Calculated properties

Compound & Symmetry & Functional & Remark & Result \\
\hline
ordered Mg₀.₁₂₅Cd₀.₈₇₅Te & F4̄3m & r2SCAN+rVV10 & without LO-TO splitting & highest zone-center phonon frequency 251 cm⁻¹ \\
orthorhombic FeSi₂ & - & DFT (r2SCAN) & - & electron Frohlich coupling 0.817; electron polaron binding 47 meV; electron polaron mass 4.3 m_e; hole Frohlich coupling 0.180; hole polaron binding 10 meV; hole polaron mass 0.29 m_e \\